DFT results

HSE06//r2SCAN+rVV10 predicts that H-capped 4H-SiC(0001) with 3.1 H per nm² swapped for I (one H on every top Si before exchange) (0.98 nm² slab cell) (remark: on the hexagonally stacked one of this polytype's two terraces; r2SCAN+rVV10 missed its lab check on level shifts) has a valence band maximum of the slab's upper half relative to vacuum of -7.07 eV and an E_CBM − E_vac for the slab's top half of -3.42 eV. HSE06//r2SCAN+rVV10 gives hydroxylated monoclinic ZrO2(001), with 7.5 bridging OH per nm², after replacing 1.9 OH per nm² by Cl (1.07 nm² cell) a valence band maximum of the slab's upper half relative to vacuum of -8.03 eV and an E_CBM − E_vac for the slab's top half of -2.99 eV. HSE06//r2SCAN+rVV10 predicts that Ge(110), with one H on each top Ge atom, after replacing 2.2 H per nm² by Br (1.36 nm² cell) (remark: r2SCAN+rVV10 missed its lab check on level shifts) has a valence band maximum of the slab's upper half relative to vacuum of -5.26 eV and an E_CBM − E_vac for the slab's top half of -3.84 eV. HSE06//r2SCAN+rVV10 gives Si(100)-p(2×2) + 13.5 S/nm², adsorbed on the bare buckled-dimer surface (1.18 nm² slab cell) (remark: a rebuilt layer, which a real surface needn't reach; r2SCAN+rVV10 missed its lab check on level shifts) a valence band maximum of the slab's upper half relative to vacuum of -6.05 eV and an E_CBM − E_vac for the slab's top half of -4.29 eV.